- a-InGaZnO₄ (cooling rate 270 K/ps), O atom (bonded to 3 Ga at 1.82 to 2.09 Å), undefected host, quenched structure no. 3: LAK on r2SCAN geometries (remark: such values missed their lab check; a learned potential made the glass) oxygen-17 quadrupolar coupling C_Q 4.87 MHz
- a-InGaZnO (In:Ga:Zn = 2:2:1), O atom (bonded to 3 In and 1 Zn at 1.99 to 2.17 Å), undefected host, quenched structure no. 6: r2SCAN with semicore states (remark: such values missed their lab check; a learned potential made the glass) oxygen-17 quadrupolar coupling C_Q 1.95 MHz
- a-InGaZnO (In:Ga:Zn = 4:2:3), O atom (bonded to 2 Ga and 1 Zn; to 2 Ga and 2 Zn without the defect; 3.10 Å from the defect) at an O vacancy (charge 0; the missing O was bonded to 1 In, 1 Ga and 2 Zn; nearest metals Ga at 1.7 Å, Zn at 1.9 Å, Zn at 2.0 Å, In at 2.9 Å and Ga at 3.2 Å): LAK on r2SCAN geometries (remark: such values missed their lab check; a learned potential made the glass) oxygen-17 quadrupolar coupling C_Q 1.92 MHz
- a-InGaZnO (In:Ga:Zn = 3:1:2), O atom (bonded to 2 In and 1 Ga; 1.83 Å from the defect) at interstitial H (charge +1; as a hydroxyl; nearest metals Zn at 2.4 Å, In at 2.7 Å, In at 2.7 Å, In at 2.7 Å and Ga at 3.4 Å): HSE06 on r2SCAN geometries (remark: such values missed their lab check; a learned potential made the glass) oxygen-17 quadrupolar coupling C_Q -4.50 MHz